{"formula": "Sc2Al", "sg": "P63/mmc", "case": "anti-site disordering, S_LRO = 0.76, versus 1 for the ordered crystal and 0 for random site occupancy, static ions, orientational average", "xc": "r2SCAN + Kubo-Greenwood on PBEsol geometries", "remark": "not checked against measurements", "ρ0 [μΩ-cm]": 187}
{"formula": "(111)-oriented SrZrO3/BaZrO3 perovskite superlattice", "case": "single P-1 domain at 0 K, 2 then 2 cation planes repeated, cell clamped at its stress-free dimensions, pseudocubic axes c ≥ b ≥ a", "xc": "r2SCAN+rVV10 with PBEsol's Born charges and ε∞", "remark": "not checked against measurements", "out-of-plane dielectric constant between fields of ±1 MV/cm": 62.0, "polarization change ΔP⊥ under 1 MV/cm applied normal to the layers [μC cm⁻²]": 5.40, "stored energy density at an out-of-plane field of 1 MV/cm [J/cm³]": 2.74}